HSE06+D3 gives C10H12O8 in P-1, triclinic a maximum first-shell bond length around carbon of 1.502 Å.